Simulation summary

| Formula | Space group | System | Theory | Remark | Result |
|---|---|---|---|---|---|
| monoclinic P21/c HfO2 with 3.12% anion-site N doping and 1.56% of O sites vacant for charge compensation | - | Hf32O61N2 cell at its equilibrium lattice parameters | HSE06 on r²SCAN+rVV10 geometries | not checked against measurements | energy relative to the polar Pca21 phase -78.5 meV per formula unit |
| 3-atom Al cluster on Ru(0001), with a full layer of H in fcc hollows | - | - | r²SCAN+rVV10 | this method missed its lab check; reactions weren't searched for, so a lower one may exist | energy of a form that breaks surface bonds, relative to the lowest intact form -0.13 eV |
| amorphous Al2O3 on amorphous SiO2 | - | Al atom (bonded to 6 O at 1.85 to 2.13 Å; 1.3 Å into the amorphous Al2O3 from the interface) in a stack | PBEsol ΔSCF on HSE06 geometries | atoms' shifts narrowly missed their lab check; one small model of the interface; the frozen core made Al's shifts 12% off in test molecules | core-level Al 2p binding-energy shift (relative to the mean line inside the amorphous Al2O3) 0.41 eV; initial-state part of the Al 2p shift (relative to the mean line inside the amorphous Al2O3) 0.44 eV; final-state (screening) part of the Al 2p shift (relative to the mean line inside the amorphous Al2O3) -0.03 eV |
| chlorinated monoclinic HfO2(-111), with 9.2 Cl per nm² | - | reaction Hf(hfac)2* + Cl* + Hhfac(g) → Hf(hfac)3* + HCl(g) at a top Hf atom (originally bonded to 4 O and 3 Cl), 1.31 nm² cell | RPBE//r²SCAN+rVV10 | not checked against measurements; a state may be metastable; crowded by its periodic images; includes the strain of a crowded layer; may include a rearrangement of the surface | reaction energy of the ligand's uptake -0.47 eV |
| adsorbed HCOOH on Mo(111) | - | - | rev-vdW-DF2 | this method missed its lab check | adsorption energy (negative if bound) -1.72 eV; formation energy (against H2O(g), CH4(g) and H2(g)) 0.25 eV |
| H-terminated 4H-SiC(000-1) with bilayer steps | - | reaction SiCl2(g) + H* → SiHCl2* (insertion in a surface bond) at a surface Si atom at a step's edge, surface supercell of 2.62 nm² | ωB97M-V//r²SCAN+rVV10 | not checked against measurements | adsorption energy before reaction (negative if bound) -0.65 eV; reaction energy (from the separated reactants to the product) -1.50 eV |
| formation of HF and Si(OOH)(OSiH3)3 from SiF(OSiH3)3 and H2O2 in aqueous solution | - | 1 M in pure H2O, no dissociation, no explicit solvent waters | DLPNO-CCSD(T)/CBS//B3LYP-D4 plus ωB97M-V/SMD solvation | checked against only a few measurements; the continuum hydrates HF too weakly | Gibbs energy of reaction at 25 °C 57.0 kJ/mol |
| strontium-doped ZrO2 in the polar Pca2_1 phase, Sr on 6.25% of cation sites with compensating V_O on 3.12% of O sites | - | single-domain (001) epitaxial film at 0% in-plane biaxial strain, single Zr30Sr2O62 SQS, 1 ∥ long axis, 3 ∥ polarization defined relative to the fluorite phase | r²SCAN+rVV10 | not checked against measurements | piezoelectric constant e33 -1.59 C/m²; piezoelectric constant e31 -1.23 C/m²; piezoelectric constant e32 -2.11 C/m²; piezoelectric constant e15 -0.30 C/m²; piezoelectric constant e24 0.57 C/m² |
| polar orthorhombic (Pca21) Hf0.5Zr0.5O2 | - | clamped to the polar phase's (111) plane at +3% biaxial strain, in its own lowest orientation, one quasi-random Hf16Zr16O64 cell | HSE06 on r²SCAN+rVV10 geometries | not checked against measurements | calculated band gap 5.65 eV |
| clean (100)-oriented TiN surface | - | reaction SiMe3(NHSiMe3) → SiMe3* + NHSiMe3* (SiMe3(NHSiMe3) = hexamethyldisilazane), 1.16 nm² periodic slab, gas held at 10 Pa | transition-state theory on r²SCAN+rVV10 | this method missed its lab check on sticking probabilities; crowded by its periodic images; the product can fall back, so it assumes a further step that takes 1 s | log10 of the net rate per site in s⁻¹, ignoring competing reactions (150 °C) -7.8; log10 of the net rate per site in s⁻¹, ignoring competing reactions (250 °C) -7.0; log10 of the net rate per site in s⁻¹, ignoring competing reactions (350 °C) -7.1; log10 of the net rate per site in s⁻¹, ignoring competing reactions (450 °C) -7.9 |
| ReCoB | Pnma | r2SCAN structure, axes b < a < c | LAK | - | ballistic conductance per area (across the (001) plane) 0.500 ×10¹⁵ S/m²; ballistic conductance per area (across the (100) plane) 0.375 ×10¹⁵ S/m²; ballistic conductance per area (across the (010) plane) 0.740 ×10¹⁵ S/m²; ballistic conductance per area (across the (110) plane) 0.667 ×10¹⁵ S/m²; ballistic conductance per area (across the (101) plane) 0.434 ×10¹⁵ S/m²; ballistic conductance per area (across the (011) plane) 0.692 ×10¹⁵ S/m² |
| low-density non-crystalline SiO2 | - | one HF molecule, most stable site in a single supercell, center 2.65 Å from the nearest unperturbed host atom, shortest guest–host distance d(H–O) = 1.71 Å | PBE0-D3(BJ) on r²SCAN+rVV10 geometries | not checked against measurements; the glass is a bond-switching model | solution energy (from the free gas, negative if bound) -0.39 eV |
| Mo(NH2)(CO)4(ad) → Mo(NH)(CO)4(ad) + H(ad) on β-Mo2N(001) (Mo/N-terminated) | - | - | harmonic transition-state theory on rev-vdW-DF2 | this method missed its lab check on barriers; only an estimate, as no saddle converged | log10 of the forward rate constant in s⁻¹ (200 °C) 3.5; log10 of the forward rate constant in s⁻¹ (300 °C) 5.4; log10 of the forward rate constant in s⁻¹ (400 °C) 6.8; log10 of the backward rate constant in s⁻¹ (300 °C, per site at unit coverages) 3.1 |
| [In(H2O)6]³⁺(aq) + C4H5NO4²⁻(aq) ⇌ [In(C4H5NO4)(H2O)3]⁺(aq) + 3 H2O | - | ligand, in any protonation state: L-aspartate | LC-ωPBE-D3(BJ)/SMD//B3LYP-D4 with no outer waters | the same calculation in ωB97M-V/SMD missed its lab check; the method's mean absolute error on like measurements is 8.8 log units | log10 of the binding constant at 25 °C 30.0 |
| amorphous SiBCN with 8% H (modelled as Si28B24N54C8H10) | - | reaction B-N + H2 → B-H + H-N of one molecule with one B-N bond, at one 1.4 Å bond picked as typical, with the attacked B bonded to 2 N and 1 C, and the leaving N to 1 H, 1 B and 1 Si at angles of 120° and 123° to the bond | r²SCAN on r²SCAN+rVV10 geometries | the same calculation in r2SCAN+rVV10 missed its lab check on reaction energies; the glass is a bond-switching model; this glass's gap and easiest reactions may be those of defects; the attacked bond doesn't fully break | reaction energy (from the free gas and the empty glass, negative if favourable) 0.73 eV |
| Ru(EtCp)2 adsorbed on bare α-MoO3(010) | - | associative (non-dissociative) adsorption at 0.77 nm⁻² | RPBE-D3//r²SCAN+rVV10 | not checked against measurements; its spin isn't that in which it was relaxed; the gap nearly closes, so it's sensitive to the cell and method | adsorption energy (negative if bound) -1.03 eV |
| contact between two (111) faces of Al3Sc in the L12 structure with 3.5 carbon atoms per square nanometer in between | - | lower layer first, close-packed directions parallel, aligned electrodes | r²SCAN | an idealized interface; a lower structure may exist | mean Bader charge of the interlayer's C atoms -3.24 e; shortest C-Al distance 2.01 Å; shortest C-Sc distance 2.17 Å |
| clean C54 TiSi2(001) surface | - | F atom (in F4W; bonded to W, and to Ti of the surface; one of 2 alike) of reacted WF6 (split into F4W (on Si and Ti), F (on Si and Ti) and F (on Ti)), coverage 0.64 × 10¹⁴ cm⁻² | PBEsol ΔSCF on r²SCAN+rVV10 geometries | not checked against measurements; the thin slab distorts; the surface is metastable, as it has a lower form; other products may be lower | core-level F 1s binding-energy shift (relative to F bonded to W in gaseous WF6, after adding the adsorbate-free surface's work function) -4.14 eV |
| electron-impact dissociative attachment of B(GeH3)Cl2 gas forming B(GeH3)Cl and Cl⁻ | - | - | r²SCAN-D4//ωB97X-D3(BJ) | not checked against measurements | thermochemical threshold energy at 0 K 1.40 eV |
| one In atom on suspended graphene with a H-saturated double vacancy, each of its 4 edge atoms bearing one H | - | - | RPBE on r²SCAN+rVV10 geometries | not checked against measurements | barrier to pass through the sheet from where it lands 3.25 eV |
| a-InGaZnO (In:Ga:Zn = 1:1:2) | - | Ga atom (bonded to 4 O; 3.14 Å from the defect) at an O vacancy (charge +2; the missing O was bonded to 1 Ga and 2 Zn; nearest metals Zn at 1.9 Å, Zn at 2.1 Å, Ga at 2.6 Å, Ga at 3.1 Å and Zn at 3.2 Å) | HSE06 on r²SCAN geometries | such values missed their lab check; a learned potential made the glass | quadrupole coupling C_Q of ⁷¹Ga 16.6 MHz |
| gas-phase dissociative ionization e⁻ + Pd(allyl)(OH) → Pd(OH)⁺ + allyl + 2 e⁻ | - | - | B2GP-PLYP-D3(BJ)//ωB97X-D3(BJ) | not checked against measurements | thermochemical threshold energy at 0 K 12.26 eV |
| a-InGaZnO (In:Ga:Zn = 5:1:6) | - | O atom (bonded to 1 In, 1 Ga and 2 Zn at 1.88 to 2.15 Å), defect-free, melt-quenched sample 2 | r²SCAN with semicore states | such values missed their lab check; a learned potential made the glass | quadrupole coupling C_Q of ¹⁷O 1.76 MHz |
| the a fault with a vector of about [0.61 -0.59 0.55], which began as the antiphase boundary on (2 3 1) with displacement vector 1/2[1 -1 1] in CsCl-type RuAl | - | - | r²SCAN | not checked against measurements; it slid to another displacement vector as it relaxed | antiphase boundary energy 0.856 J/m² |
| low-density a-InGaZnO4 (ρ = 5.24 g/cm³) | - | Ga atom (bonded to 4 O at 1.82 to 1.88 Å) (the lower in coupling of 2 such), defect-free, melt-quenched sample 7 | HSE06 on r²SCAN geometries | such values missed their lab check; a learned potential made the glass | quadrupole coupling C_Q of ⁷¹Ga -13.0 MHz |
| amorphous In-Zn oxide (In:Zn = 1:1) | - | O atom (neighbours Zn at 1.89 Å (which has 4 O), Zn at 1.98 Å (4 O), In at 2.04 Å (6 O), In at 2.15 Å (6 O)), defect-free, quenched sample 4, 1 eV broadening, energy scale calibrated to ZnO's measured peak | r²SCAN with a full core hole | such values missed their lab check; a learned potential made the glass | onset of the O K-edge absorption (where the cross-section reaches 0.25 Mb) 532.30 eV; centroid of the O K-edge absorption (over 528 to 548 eV) 538.63 eV; peak energy of the O K-edge absorption (1st of 2 peaks) 534.4 eV; peak energy of the O K-edge absorption (2nd of 2 peaks) 537.2 eV |
| non-polar orthorhombic (Pbcn) Hf0.5Zr0.5O2 with Sc on 6.25% of the cation sites and Ta on 6.25% of the cation sites | - | stress-free, one quasi-random Hf14Zr14Sc2Ta2O64 cell | r²SCAN | not checked against measurements | shortest edge of the pseudocubic cell 4.925 Å; middle edge of the pseudocubic cell 5.219 Å; longest edge of the pseudocubic cell 5.729 Å |
| dissociative electron attachment to gas-phase Si(NCO)4 producing Si(NCO)3⁻ and NCO | - | - | PBE0-D3(BJ)//ωB97X-D3(BJ) | not checked against measurements | thermochemical threshold energy at 0 K 2.48 eV |
| gas-phase reaction PtCl2 → PtCl + Cl | - | - | a collision-limit estimate on r²SCAN-D4//PBE0-D3(BJ) | not checked against measurements; spin-orbit coupling is treated only roughly; the program warned about an electronic state | log10 of an upper bound on the high-pressure rate constant in s⁻¹ (200 °C) -24.9; log10 of an upper bound on the high-pressure rate constant in s⁻¹ (300 °C) -17.6; log10 of an upper bound on the high-pressure rate constant in s⁻¹ (400 °C) -12.5 |
| Cu2O(100) with 5.6 bridging OH per nm² (a model of copper's native oxide) | - | reaction O-H* + MoCl5 → O-MoCl4* + HCl at a full inhibitor layer of butylphosphonic acid (bound by BuPO3H2 + OH* → PC4H10O3* + H2O; 5.6 per nm²), less one molecule per cell,, 1.43 nm² cell | optB88-vdW//r²SCAN+rVV10 | not checked against measurements; a surface atom is drawn up, over an unknown barrier; the reference layer relaxed to a lower form | reaction energy (from the separated reactants to the separated products) 0.86 eV |
| yttrium-doped ZrO2 in the polar Pca2_1 phase, Y on 6.25% of cation sites with compensating V_O on 1.56% of O sites | - | -1% biaxial strain relative to the polar phase's (001) plane, lowest-energy orientation for this phase, one Zr30Y2O63 SQS cell | r²SCAN+rVV10 | not checked against measurements | energy relative to the polar Pca21 film 0.0 meV per formula unit |
| Ge | Fd-3m | Frank partial of vacancy type, Burgers vector 1/3⟨111⟩, line along ⟨110⟩, fault plane (111), lowest core structure found, dipole array with cores 16 Å apart | r²SCAN | the same calculation in HSE06 missed its lab check; the cell has little or no gap, so it may not be converged; bands overlap or are partly filled | highest filled level above the bulk valence band (with a bulk gap of 0.34 eV) -0.01 eV; lowest empty level above the bulk valence band (with a bulk gap of 0.34 eV) -0.03 eV |